DFT results

Within mBEEF, pyrite-type SiN₂ ([001] axis strained uniaxially by -1.2%) is found to have an energy difference ΔE with respect to the unstrained lattice of 2.906 meV/atom and a uniaxial stress σ (positive in tension) of -9.124 GPa.
CaLaSe₂ (space group P4/mmm) (ε_biax = -0.75% in the (001) plane) was studied in PBEsol, where its mean density of states in a window of roughly ±0.2 eV centred on EF equals 0.336 states/eV per atom, its Fermi velocity averaged over the Fermi surface equals 7.154 10⁵ m/s, its energy difference ΔE with respect to the unstrained lattice equals 1.868 meV/atom and its direction-averaged in-plane stress σip (positive for tension) equals -1.382 GPa.
Within GW (G0W0 from HSE06), HgZn₄SSe₄ (space group I4̄m2) is found to have a calculated energy band gap of 2.0 eV.
CsRbCa2Sb2 (space group P4mm) (on the lattice of CsRbCa2Bi2) was studied in r2SCAN+D3(BJ), where its me* equals 0.25 m0.
NpSe₂ (space group P4/nmm) was studied in MACE-MPA-0 (machine-learned potential) (remark: without LO-TO splitting), where its top zone-centre optical mode equals 189 cm-1.
CaCu6Ge2 (space group P4/mmm) was studied in HSE06, where its calculated energy band gap equals 0.0 eV.
Within PET-OMat-S (machine-learned potential), SrNiRuGe₂ (space group I4̄m2) (remark: without LO-TO splitting) is found to have a top zone-centre optical mode of 274 cm-1.
Sn₅SSe₄ (space group C2/m) (pressure: 6 GPa) was studied in TASK, where its reflectivity at 589 nm equals 57.75 %, its real part of the complex refractive index at 589 nm equals 4.921, its imaginary refractive index (589 nm) equals 3.396, its real part of the complex refractive index at 193 nm equals 1.001 and its imaginary refractive index (193 nm) equals 1.969.